We ran DFT-LDA on the 4-formula-unit SrTiO₃ perovskite supercell with 1 Zr substituted for Ti (strained (001) film lattice-matched in plane to LaNiO₃, P4 space group, indexed on the pseudocubic cell with a ≤ b) (remark: the same calculation in r2SCAN+rVV10 missed its lab check; for one orientation of the dopants; the cell is polar, so this may be a frozen ferroelectric's response; r2SCAN+rVV10 missed a lab check of how strain shifts anatase's soft mode; omits the quantum motion that keeps real SrTiO3 non-polar) and found that its soft-mode frequency along a is 210 cm-1, its soft-mode frequency along b is 210 cm-1, its soft-mode frequency along c is 145 cm-1, its soft-mode share of the ionic permittivity along a is 0.48, its soft-mode share of the ionic permittivity along b is 0.48 and its soft-mode share of the ionic permittivity along c is 0.29.